DFT results

ZrOs (Pm$\bar{3}$m, cubic) by r2SCAN → E$_{form}$ -0.62 eV atom⁻¹
MgZr$_{2}$F$_{10}$ (C2/c, monoclinic), neutral F vacancy (V$_{\mathrm{F}}$), 8f site at (0.09, 0.22, 0.06), F-rich conditions by r2SCAN → energy of formation 5.99 eV
LaGaOS$_{2}$ (Pbcm, orthorhombic), Ho substituting for La (Ho$_{\mathrm{La}}$), in the growth limit that most favours this defect by r2SCAN with HSE06 band edges → midgap formation energy 1.11 eV
ordered PbZr$_{0.2}$Ti$_{0.8}$O$_{3}$ (Cmm2, orthorhombic), Tl substituting for Pb (Tl$_{\mathrm{Pb}}$), lattice site 2a (0 0 0), growth environment most favourable for its incorporation by r2SCAN with HSE06 band edges (remark: further charges may be stable) → midgap formation energy 0.00 eV
Mg3In (P63/mmc), (10-11) surface, ending in 2 Mg over MgIn by r2SCAN → work function 3.69 eV
Sr$_{3}$As$_{4}$ (Fdd2, orthorhombic), C substituting for As (C$_{\mathrm{As}}$), 16b site (0.09, 0.5, 0.0), under growth conditions most favorable to the defect by r2SCAN+rVV10 with HSE06 band edges → midgap formation energy 3.34 eV
2H-MoS$_{2}$, Mo-on-S antisite (Mo$_{\mathrm{S}}$), in the growth limit that most favours this defect by r2SCAN+rVV10 with HSE06 band edges (remark: The perfect crystal gains by a distortion that a defect or a carrier set off in another calculation, so it is probably unstable at 0 K, and these numbers are for the undistorted form) → defect formation energy at the valence band maximum (q = +1) 2.66 eV, defect formation energy at the valence band maximum (q = 0) 3.16 eV, defect formation energy at the valence band maximum (q = -1) 4.81 eV
In$_{2}$MoO$_{4}$(TeO$_{3}$)$_{2}$ (P2$_{1}$/c, monoclinic), H in an interstitial position (H$_{\mathrm{i}}$) by r2SCAN+rVV10 with HSE06 band edges → E(1+/0) - E$_{VBM}$ 2.66 eV, donor ionization energy (1+/0) 1.26 eV, acceptor ionization energy (0/1−) 3.79 eV, E$_{CBM}$ - E(0/1−) 0.13 eV